First-principles data

| formula | case | theory | remark | activation barrier from the adsorbed reactant [eV] |
|---|---|---|---|---|
| loss of one Cl atom from adsorbed RuCl₂(CO) to the Ru(0001) surface, leaving RuCl(CO)* and Cl* | - | optB88-vdW//rev-vdW-DF2 | the same calculation in rev-vdW-DF2 missed its lab check; the saddle is mainly another motion than the bond's breaking | 0.07 |
| reaction Mo(N(CH3)2)4* → Mo(CH3NCH2)(N(CH3)2)3* + H* on Mo(110) precovered with 1.7 N(CH3)2 per nm² | simulation cell of 1.75 nm² in the surface plane | RPBE//rev-vdW-DF2 | the reactant is unbound in this method, so this means little | 0.50 |
| loss of one H atom from adsorbed CH₃CH₂CH₃ to the Rh(111) surface, leaving CH₃CH₂CH₂* and H* | - | RPBE//rev-vdW-DF2 | the reactant is unbound in this method, so this means little | 0.86 |